Computed values

Compound, Space group, Method, Remark, Result
ordered TaW1.5Mo0.5, Cmmm, r2SCAN, -, cell volume per atom 16.4 Å³ per atom
Rb2KFeF6, Fm-3m, r2SCAN+U, -, CBM effective mass 44.00 m_e
Sr2Ag4AuZn3, P-4m2, r2SCAN, -, Bader volume averaged over Sr sites 20.0 Å³; Bader volume averaged over Ag sites 24.5 Å³; Bader volume averaged over Au sites 26.7 Å³; Bader volume averaged over Zn sites 18.7 Å³
Na3Y3HfS8, R-3m, r2SCAN, -, ΔE(VB1–VB2) 0.00 eV
Li3Sc3SnGe2, P-62m, r2SCAN, -, average interband dielectric loss factor ε″ over the 800–2500 nm band 16
ScNb5C6, C2/m, r2SCAN, -, CIELAB lightness L* 65; CIELAB a* 6; b* -2; chroma (C*ab) 7
Rb2SrZn2O4, C2/m, r2SCAN, -, E_hull 33 meV atom⁻¹; atomisation energy per atom 3.76 eV atom⁻¹; density 4.79 g/cm³
L12 MnPd3, -, r2SCAN, "metallic, and in good metals electrons carry most of the heat", electronic thermal conductivity at 300 K from the Wiedemann–Franz law (PBEsol) 43 W m⁻¹ K⁻¹; K/μ 2.87; longitudinal speed of sound 4.76 km s⁻¹; transverse elastic wave velocity vt 2.32 km s⁻¹; mean sound velocity vm 2.61 km s⁻¹; Debye characteristic temperature 316 K; minimum lattice thermal conductivity 0.87 W m⁻¹ K⁻¹
ZnCo(TeO3)Br2, Pccn, r2SCAN+U+rVV10, -, cell volume per atom 20.0 Å³ per atom
Rb2U3Po6, C2/m, r2SCAN+rVV10, -, volume magnetization μ0M 0.20 T; spin polarization of the density of states at the Fermi level 100 %
TlGaSnSe3, Cmcm, r2SCAN+rVV10, -, ε1 at 633 nm 14; absorptive part ε2 of the complex permittivity for 633 nm light 7.3
La2Pt4Al3Sn, P-4m2, r2SCAN, "metallic, and in good metals electrons carry most of the heat", K/μ 4.41; longitudinal speed of sound 3.96 km s⁻¹; transverse elastic wave velocity vt 1.65 km s⁻¹; mean sound velocity vm 1.87 km s⁻¹; Debye characteristic temperature 204 K; minimum lattice thermal conductivity 0.54 W m⁻¹ K⁻¹